compound  space group  functional  result
ZnPtCaSi₂  I-4m2, no. 119  r2SCAN  nearest neighbours (Si–Si) 2.36 Å; nearest neighbours (Pt–Si) 2.47 Å; nearest neighbours (Zn–Si) 2.47 Å; nearest neighbours (Ca–Si) 3.13 Å
W₁₁V₅  P4/mmm, no. 123  r2SCAN  nearest neighbours (V–W) 2.68 Å; nearest neighbours (W–W) 2.69 Å
HfCuBa₂S₅  Cmc2₁, no. 36  r2SCAN+rVV10  nearest neighbours (Cu–S) 2.21 Å; nearest neighbours (Hf–S) 2.47 Å; nearest neighbours (Ba–S) 3.04 Å
Au₃AgPd₂  P4/mmm, no. 123  r2SCAN  nearest neighbours (Pd–Au) 2.82 Å; nearest neighbours (Ag–Ag) 2.88 Å
magnesium manganite (MgMn₂O₄)  P1, no. 1  r2SCAN+U  nearest neighbours (Mn–O) 1.85 Å; nearest neighbours (Mg–O) 1.96 Å
Cu₃Pt₄Sb  I4/mmm, no. 139  r2SCAN  nearest neighbours (Pt–Cu) 2.64 Å; nearest neighbours (Pt–Sb) 2.74 Å
ZnAuAc  P6₃/mmc, no. 194  r2SCAN  nearest neighbours (Au–Zn) 2.69 Å; nearest neighbours (Ac–Au) 3.37 Å
KAuUSe3  Cmcm  r2SCAN+rVV10  nearest neighbours (Au–Se) 2.55 Å; nearest neighbours (U–Se) 2.88 Å; nearest neighbours (K–Se) 3.31 Å